DFT results

r2SCAN meta-GGA predicts that orthorhombic Hg3Ga2S6 (Fdd2, no. 43) (spin-paired calculation) has a volume per atom of 24 A^3/atom.
r2SCAN meta-GGA gives orthorhombic LaW4Mo2N9 (Amm2, no. 38) a net magnetization of 0.0 μB/atom.
DFT (PBEsol) gives rutile VO2 (P42/mnm) a largest atomic magnetic moment of 0.80 μB, a μ_0M of 0.40 T, a Fermi-level spin polarization magnitude of 87 % and a lowest energy among non-FM spin configurations, referenced to FM of 12 meV per magnetic atom.
r²SCAN+rVV10 predicts that a (010)-oriented monoclinic CuMgSi3N5 surface (Cc, no. 9) has a surface energy γ of 1.9 J m⁻².
r²SCAN+rVV10 gives hexagonal NiPdTe3 (P6_3mc, no. 186) (spin-paired calculation) an enthalpy of formation of -0.3 eV/atom.
r2SCAN meta-GGA predicts that a (110)-oriented monoclinic Cu6Al19Se32 surface (Cm, no. 8) has a surface energy γ of 0.4 J m⁻².
G0W0@r²SCAN predicts that trigonal K2SrO2 (P-3m1, no. 164) has a one-shot GW band gap of 3.90 eV.
r²SCAN+U+rVV10 gives tetragonal CuGeO3 (P4_2/nmc, no. 137) a largest atomic magnetic moment of 0.73 μB, a μ_0M of 0.00 T and a lowest energy among non-FM spin configurations, referenced to FM of -13 meV per magnetic atom.
HSE06+D3 predicts that Pt2BP7F24 (R3m) has a volume per atom of 17 A^3/atom.
r²SCAN+rVV10 predicts that CsSc2As2 (I4/mmm) has a volume per atom of 32 A^3/atom.
HSE06 hybrid DFT predicts that triclinic Mg10V2O13 (P-1, no. 2) has a calculated bandgap of 3.1 eV.
r2SCAN meta-GGA predicts that TaNb38O40 (P1) has a signed distance to the hull of all other phases (positive above) of 33 meV atom⁻¹ and an electronic DOS g(E_F) of 0.35 per eV per atom.
r²SCAN+rVV10 gives Na2MgSnSe4 (I-42m) a volume per atom of 24 A^3/atom.
r2SCAN meta-GGA predicts that a (110)-oriented monoclinic MgZnGaBr7 surface (Cc, no. 9) (remark: perhaps lowered by a distortion) has a surface energy γ of 0.1 J m⁻².
r2SCAN meta-GGA gives a (110)-oriented orthorhombic Mg6Rh surface (Cmcm, no. 63) a vacuum work function of 3.5 eV.
r2SCAN meta-GGA gives CaRh2Si2 (I4/mmm) a volumetric mass density of 6.04 g/cm^3, a signed distance to the hull of all other phases (positive above) of -115 meV atom⁻¹, a cohesive energy E_c of 5.51 eV/atom and an electronic DOS g(E_F) of 0.28 per eV per atom.
r²SCAN+rVV10 gives cubic Sr3B2N4 (Pm-3m, no. 221) an enthalpy of formation of -1.3 eV/atom.
HSE06 hybrid DFT predicts that rhombohedral Tl2BaO2 (R-3m, no. 166) has a calculated bandgap of 2.4 eV.
HSE06 hybrid DFT gives Gd15BiO24 (R3) a calculated smallest valence-to-conduction band separation at the same k-point of 4.50 eV.
r2SCAN meta-GGA predicts that Ni3BeAlSi5 (P3m1) has an enthalpy of formation of -0.2 eV/atom.
band alignment (HSE06, as a correction to r²SCAN+rVV10) gives a (110)-oriented tetragonal LiCu2B3S6 surface (I-42d, no. 122) (against: water) a CBM energy above the H⁺/H₂ level at pH 7 (HSE06) of 0.93 eV, an OER driving force of photogenerated holes at pH 7 from HSE06 of 0.65 eV and a minimum HSE06 band-edge margin of the lowest-energy surface for straddling the water redox potentials at neutral pH of 0.65 eV.
HSE06 hybrid DFT predicts that orthorhombic Al16Ti7MoO40 (Pmm2, no. 25) has a calculated bandgap of 2.3 eV.
r2SCAN meta-GGA predicts that triclinic AgBi11Ta4O28 (P1, no. 1) has a calculated bandgap of 0.6 eV.
r2SCAN meta-GGA predicts that orthorhombic Ti18Al5Sn7N9 (Amm2, no. 38) has a calculated bandgap of 0.0 eV.
r²SCAN+D4 predicts that monoclinic Li3Zr2Ir4Te12 (P2/m, no. 10) has a calculated bandgap of 0.0 eV.
r²SCAN+rVV10 gives the (001) surface of Sc4Hf9S24 (C2/m) an IP of 6.0 eV.
r2SCAN meta-GGA gives the (011) surface of Fe2Al3Si3 (P21/c) (no spin) a surface energy γ of 1.7 J m⁻².
r2SCAN meta-GGA gives a (101)-oriented orthorhombic Al2TaVN4 surface (Pmmn, no. 59) a surface energy γ of 2.5 J m⁻².
r2SCAN meta-GGA predicts that cubic PtGaGe (F-43m, no. 216) has a volumetric mass density of 10.55 g/cm^3, a signed distance to the hull of all other phases (positive above) of -1 meV atom⁻¹, a cohesive energy E_c of 4.62 eV/atom and an electronic DOS g(E_F) of 0.31 per eV per atom.
r2SCAN meta-GGA predicts that orthorhombic AlGe2AsO8 (Cmmm, no. 65) has a modulus of rigidity (G) of 152 GPa and a Young's modulus (Y) of 378 GPa.
r2SCAN meta-GGA gives tetragonal NaTaPd6 (P4/mmm, no. 123) a volume per atom of 15 A^3/atom.
r2SCAN meta-GGA predicts that cubic Mo26Sn (Im-3m, no. 229) has a modulus of rigidity (G) of 122 GPa and a Young's modulus (Y) of 317 GPa.